Simulation summary

At the r2SCAN level, the (100) facet of Cd4ZnS5 in #44 (8.1 Å thick) shows an ionization energy of 6.3 eV.